DFT results

When C trapped at a vacancy in W (Pm-3n) (the lowest of the inequivalent W sites, C next to 6 W) is calculated with RPBE on rescaled r²SCAN geometries (remark: not checked against measurements), the binding energy of interstitial carbon to the vacancy excluding ZPE (positive for attraction) is 1.70 eV and the energy released when the vacancy captures an interstitial C atom (positive if exothermic, with r²SCAN zero-point correction) is 1.73 eV. When C trapped at a vacancy of P in MoP (P-6m2) (C next to 6 Mo) is calculated with PBEsol on rescaled r²SCAN geometries (remark: not checked against measurements), the binding energy of interstitial carbon to the vacancy excluding ZPE (positive for attraction) is 4.65 eV and the energy released when the vacancy captures an interstitial C atom (positive if exothermic, with r²SCAN zero-point correction) is 4.67 eV. When one C atom captured by the Al monovacancy in TiAlN2 (I4_1/amd, No. 141) (C adjacent to 1 N, with N of the host shifted off the regular lattice sites) is calculated with r²SCAN+rVV10 on rescaled r²SCAN geometries (remark: not checked against measurements; a site further from the vacancy may bind it more; the lone vacancy reconstructs, with one Ti atom moved from its own site to a site of Al), the binding energy of interstitial carbon to the vacancy excluding ZPE (positive for attraction) is -0.02 eV and the energy released when the vacancy captures an interstitial C atom (positive if exothermic, with r²SCAN zero-point correction) is -0.01 eV. We ran r2SCAN meta-GGA on one C atom captured by the Al monovacancy in Ti2AlN (P6_3/mmc, No. 194) (C coordinated by 3 Ti and 2 Al) (remark: not checked against measurements; the lowest interstitial has a host atom off its site, which may take a high barrier to reach; in the undisturbed crystal it would dissolve less, bind to vacancies more strongly and perhaps move faster; a site further from the vacancy may bind it more) and found that its binding energy of interstitial carbon to the vacancy excluding ZPE (positive for attraction) is -0.11 eV and its binding energy E_b between the vacancy and the C interstitial (zero-point vibrations included, positive if binding is favourable) is -0.07 eV.